DFT results

W2S3Se in P3m1, -0.5% biaxial strain in the (0001) plane
functional: PET-OMAD-S+D3(BJ) (machine-learned potential)
volume: 17 Å³ per atom

trigonal YGaAl2N4 (yttrium gallium aluminum nitride) in P3m1
functional: PET-OMat-S (machine-learned potential)
volume: 13 Å³ per atom

rhombohedral Al3 As3 In2 P2 in R3m
functional: DFT (PBE)
formation energy: -0.4 eV per atom

trigonal Al3 As1 P2 in P3m1
functional: PET-OMAD-S (machine-learned potential)
elastic constant C44: 34.99 GPa

orthorhombic Ag-Cu-In compound AgCu3In2 in Amm2
functional: DFT (PBEsol)
volume: 16 Å³ per atom

Na5Cl4Br in R-3m, +2.4% biaxial strain in the (11-20) plane
functional: PET-OMat-S (machine-learned potential)
energy relative to the unstrained cell: 3.544 meV/atom
mean in-plane stress, positive in tension: 0.959 GPa

monoclinic Ba2LaRuO6 (barium lanthanum ruthenium oxide) in C2/m, under 5 GPa
functional: DFT (PBE)
net magnetic moment: 0.3 μB per atom

monoclinic TlTi5S8 (thallium titanium sulfide) in C2/m, -1.2% equibiaxial strain in (001)
functional: GFN1-xTB (tight binding)
computed band gap: 0.0 eV